Ga3In2As3Sb2 (100) (space group Imm2), 8.5-Å-thick slab; DFT-r2SCAN; computed VBM–CBM gap 1.06 eV